Simulation summary

CaTiF6(001) in Fm-3m, no. 225, thickness t = 12.3 Å by SOGGA (remark: doubtful: it includes the strain energy of another functional's geometry) => E_surf 0.30 J m-2
Cs2PbSbH in P21/m, no. 11 by PET-MAD-S 1.6 (machine-learned potential) => ΔEf -0.44 eV/atom
β-MoGe2 in I4/mmm, Au substituting for Ge, 1 in 18 by r2SCAN-L => D(E) averaged from about 0.4 eV below to about 0.4 eV above EF 0.384 states/eV per atom
CsCdAs(100) in P4/nmm, no. 129, thickness t = 11.5 Å by HISS (remark: doubtful: it includes the strain energy of another functional's geometry) => E_surf 0.38 J m-2
Ni4RhAl5 in P4/mmm, no. 123 by r2SCAN meta-GGA => a-axis lattice constant 2.890 Å, c 14.43 Å, mass per unit volume 6.513 g cm⁻³, nearest-neighbor distance averaged over all atoms 2.494 Å, mean Rh–neighbor distance (14 nearest neighbors) 2.713 Å
Ru4Ni(001) in Immm, no. 71, thickness t = 13.1 Å by r2SCAN meta-GGA => D(E) averaged from about 0.2 eV below to about 0.2 eV above EF 1.049 states/eV per atom
δ-Pd2Al3 by DFT-LDA => D(E) averaged from about 0.4 eV below to about 0.4 eV above EF 0.232 states/eV per atom
Mn5Al in Cmmm, no. 65 by MACE-MPA-0 (machine-learned potential) => lowest zone-center optical phonon frequency (negative if imaginary) 93.77 cm-1